Calculated properties

| Compound | Symmetry | System | Functional | Remark | Result |
|---|---|---|---|---|---|
| 4H-SiC | P63mc | interstitial Ru, net spin 0 μB at charge 0 and 1 μB at charge -1 | DD-r²SCAN | one charge is never the lowest (negative U); such values missed their lab check | emission linewidth at 0 K for electron capture by the 0 charge state 0.34 eV; emission bandwidth at 0 K for hole capture by a center of charge -1 0.27 eV |
| hafnium zirconium oxide (HfZrO4) | Pc | (V(O) + V(O)) complex, on the O site with 2 Hf + 1 Zr neighbours at a mean 2.11 Å and the O site with 2 Hf + 2 Zr neighbours at a mean 2.19 Å, net spin 0 μB at charge +2 and 1 μB at charge +1 | HSE06 | the host also self-traps holes; such values missed their lab check | emission bandwidth at 0 K for hole capture by a center of charge +1 0.48 eV |
| wurtzite AlN | P63mc | interstitial Al, net spin 1 μB at charge 0 and 0 μB at charge -1, in a metastable form at charge 0 | HSE06 | such values missed their lab check | emission bandwidth at 0 K for hole capture by a center of charge -1 0.43 eV |
| monoclinic ZrO2 | P21/c | point defect Zr(i), total magnetic moment 0 μB for q = 0 and 1 μB for q = -1, metastable configuration at q = 0 | r²SCAN | one vibration describes it poorly; the host also self-traps holes; such values missed their lab check | emission bandwidth at 0 K for hole capture by a center of charge -1 0.38 eV |
| diamond cubic Si | Fd-3m | (As(Si) + Cl(i)) complex, total magnetic moment 1 μB for q = +1 and 0 μB for q = 0, metastable configuration at q = +1 | HISS | it has rearranged away from the named sites; one charge is never the lowest (negative U); such values missed their lab check | emission linewidth at 0 K for electron capture by the +1 charge state 0.18 eV |
| beta-Si3N4 | - | (O(i) + O(i)) complex, M_tot = 1 μ_B at q = -1, M_tot = 0 μ_B at q = -2 | HISS | such values missed their lab check | emission linewidth at 0 K for electron capture by the -1 charge state 0.61 eV; emission bandwidth at 0 K for hole capture by a center of charge -2 0.63 eV |
| α-Al2O3 | - | point defect As(Al), M_tot = 0 μ_B at q = 0, M_tot = 1 μ_B at q = -1 | HSE06 | such values missed their lab check | emission bandwidth at 0 K for hole capture by a center of charge -1 0.61 eV |
| zinc-blende GaAs | - | point defect Ag(Ga), M_tot = 2 μ_B at q = 0, M_tot = 1 μ_B at q = -1 | HISS | such values missed their lab check | emission linewidth at 0 K for electron capture by the 0 charge state 0.11 eV; emission bandwidth at 0 K for hole capture by a center of charge -1 0.10 eV |
| cubic Y2O3 | - | point defect V(Y), 6-fold O-coordinated Y site, mean distance 2.28 Å, total magnetic moment 1 μB for q = 0 and 0 μB for q = -1 | HISS | one charge is never the lowest (negative U); such values missed their lab check | emission linewidth at 0 K for electron capture by the 0 charge state 0.64 eV |
| zincite (ZnO) | - | (V(Zn) + H(i)) complex, M_tot = 2 μ_B at q = +1, M_tot = 1 μ_B at q = 0 | HISS | such values missed their lab check | emission linewidth at 0 K for electron capture by the +1 charge state 0.47 eV |
| monoclinic HfO2 | - | (Ti(Hf) + N(i)) complex, total magnetic moment 0 μB for q = -1 and 1 μB for q = -2, metastable configuration at q = -1 | HISS | one charge is never the lowest (negative U); such values missed their lab check | emission linewidth at 0 K for electron capture by the -1 charge state 0.60 eV |
| zinc-blende GaP | F-43m | point defect H(i), total magnetic moment 1 μB for q = 0 and 0 μB for q = -1, metastable configuration at q = -1 | r²SCAN | one charge is never the lowest (negative U); such values missed their lab check | emission linewidth at 0 K for electron capture by the 0 charge state 0.16 eV; emission bandwidth at 0 K for hole capture by a center of charge -1 0.17 eV |